DFT results

According to DFT-HSE06, tetragonal hafnium disulfide (HfS₂) [I4̄2d, #122] has a theoretical band gap of 2.80 eV. In the lab, HfS2 (P-3m1) shows a band gap of 2.0 eV (indirect).

According to revPBE, tetragonal Li₂IBr [P4/mmm, #123] (remark: doubtful) has a reciprocal of the direction-averaged inverse hole effective mass of 0.938 m₀.